First-principles data

HSE06+D3 gives Zr2Hf3S4Se6 (Cm) a calculated E_gap of 1.28 eV.

HSEsol gives Y3PdAl3Si2 (P-62m) a calculated E_gap of 0.00 eV.

HISS gives Al2Ga3Sb5(100) (C2) (19.4 Å thick film) a calculated E_gap of 1.19 eV. Experiment gives Al0.4Ga0.6Sb (alloy, F-43m) a band gap of 1.16 eV (300 K, cast ingot, p-type 8.6e17 to 2.8e18 cm-3, optical).

HSE06+D3 predicts that a sheet of BiSb3Se4Te2 (Cm) (1 layer) has a calculated E_gap of 1.36 eV.

HSE06 gives the (100) surface of Ba2CdAsBi (Cmc21) (9.4 Å film) a calculated E_gap of 0.74 eV.

r2SCAN-L predicts that the (001) surface of RuGeSi (P4/nmm) (10.7 Å film) has a calculated E_gap of 0.00 eV.

r2SCAN predicts that ZnRh2Ir(100) (I-4m2) (7.6 Å thick film) has a calculated E_gap of 0.00 eV.

r2SCAN+SOC predicts that BiAgBa(11-20) (P-6m2) (7.3 Å thick film) has a calculated E_gap of 0.00 eV.

vdW-DF-C09 predicts that InTi8(001) (I4/mmm) (7.8 Å thick film) has a calculated E_gap of 0.00 eV.

SG4 predicts that BaCaCdAsBi(100) (Cmc21) (9.1 Å thick film) has a calculated E_gap of 0.58 eV.

r2SCAN predicts that the (0001) surface of TaAlSi (P3212) (13.5 Å film) has a calculated E_gap of 0.00 eV.

PBEsol gives Ir4TiSc3(110) (P4/mmm) (4.4 Å thick film) a calculated E_gap of 0.00 eV.

HISS gives Zn2CdS3(11-20) (R3m) (5.8 Å thick film) a calculated E_gap of 3.83 eV.

PBEsol predicts that PtCo3Rh(11-20) (R3m) (7.8 Å thick film) has a calculated E_gap of 0.00 eV.

HSE06 predicts that Li9Sb2As (Immm) has a calculated E_gap of 1.29 eV.

HSE06 gives Ti3GaC (Cmcm) a calculated E_gap of 0.00 eV.